Compound, Symmetry, System, Functional, Remark, Calculated energy gap [eV], experiment
La2 Mg4 Pd1 Pt1 (010) surface, Amm2, 8.5 Å slab, DFT-HSE06, -, 0.0, -
Cr1 Hf2 N5 Ti1 W1, Imm2, -, DFT-r2SCAN, doubtful, 0.0, -
Zr6N2O, Pnnm, "(001) surface, 14.6 Å film", DFT-HSE06, -, 0.0, -
La8Al2Ge, C2/m, "(010) surface, 7.8 Å film", HSEsol, -, 0.0, -
ordered In₀.₆Al₀.₃Ga₀.₁P₀.₄As₀.₆, Pm, -, DFT-HSE06, -, 1.2, -
Co1 Mn1 Ni8 Pd2, P1̄, -, DFT-PBEsol, -, 0.0, -
As2 Ca2 Pt1, C2/m, -, DFT-HSE06, -, 0.0, -
TiV2Se6, C2/m, "sheet, 2 layers", rVV10, -, 0.0, -
monoclinic scandium oxyfluoride, -, -, HSE03, -, 6.1, -
MgZrO₃ (magnesium zirconate), R3c, -, DFT-r2SCAN, -, 5.3, -
Ir3 Ru1 (111) surface, Pm3̄m, 8.8 Å slab, DFT-PBEsol, -, 0.0, -
YZr5Zn6, Immm, "(001) surface, 14.1 Å film", DFT-HSE06, -, 0.0, -
Be1 Cd1 S1 Se1 (112̄0) surface, P3m1, 5.7 Å slab, DFT-HSE06, -, 3.0, -
Ca2 Ge1 P2 (100) surface, Cmc2₁, 7.6 Å slab, DFT-r2SCAN, -, 0.8, -
TaWO4, Cm, -, r2SCAN+D3(BJ), -, 0.0, -
SrNiH6, R-3m, "(11-20) surface, 7.0 Å film", DFT-PBEsol, -, 1.7, -
Al1 Au4 (100) surface, I4/m, 10.8 Å slab, r2SCAN+SOC, -, 0.0, "bulk Al1 Au4 (P213): band gap 0 eV (a metal, no gap)"
Be1 Cd3 Te4 (100) surface, I4̄2m, 15.7 Å slab, WC, -, 0.6, -
Cs2 O4 Rb2 Rh1, Cm, -, DFT-HSE06, -, 2.4, -
Br2 I2 Li1 Mn1 Na1, C2, -, PBEsol+DMFT, -, 4.0, -
At1 Cd1 Cl1, C2, -, DFT-r2SCAN, -, 2.5, -
Pt10GeSi4, C2/m, "(110) surface, 10.7 Å film", DFT-r2SCAN, -, 0.0, -
Cu2 Ni1 Ti1, -, "(010)-oriented film, ca. 8 Å thick, in the ordered crystal's own setting, outermost Cu sites occupied by Co", DFT-r2SCAN, doubtful, 0.0, -
Bi1 Br1 Ca4 Te2 (100) surface, I4/mmm, 12.5 Å slab, HISS+SOC, -, 1.8, -
Sb3 Sn1, R3̄m, -, HISS+SOC, -, 0.0, -
Ga3 Y4 Zn1 (010) surface, Imm2, 6.4 Å slab, DFT-r2SCAN, -, 0.0, -
Fe3 Si4 (010) surface, C2/m, 3.6 Å slab, HISS, -, 0.0, -
Hf1 Zr2, P6/mmm, -, BLYP, -, 0.0, "Hf1 Zr2 (phase not stated): band gap 0 eV (a metal, no gap)"
Cu4 Y1 Zn2 (101) surface, I4/mmm, 7.8 Å slab, DFT-HSE06, -, 0.0, -
Y2Cu2In, C2/m, -, DFT-PBEsol, -, 0.0, -
SrGa2Al, Pnma, "(001) surface, 11.4 Å film", r2SCAN+SOC, -, 0.0, -
B1 Mn1 Si1 (010) surface, P2₁/m, 4.3 Å slab, DFT-r2SCAN, doubtful, 0.0, -